Calculated properties

r2SCAN meta-GGA predicts that InZnCu2 (space group P4/mmm) has an unscreened plasma frequency of 7.87 eV, a Fermi velocity vF (rms) of 14.4 ×10⁵ m/s, a resistivity–mean free path product (ρλ) of 11.7 ×10⁻¹⁶ Ω m², a minimum plasma frequency of 6.66 eV, an ωp,max of 8.40 eV and a ρ × λ (best axis) of 10.4 ×10⁻¹⁶ Ω m².

r2SCAN meta-GGA gives Fe2BaOS2 (space group Pmmn) an absolute value of the nuclear quadrupole coupling constant of sulfur of 6.09 MHz and a highest zero-field quadrupole resonance frequency of the S nuclei of 3.25 MHz.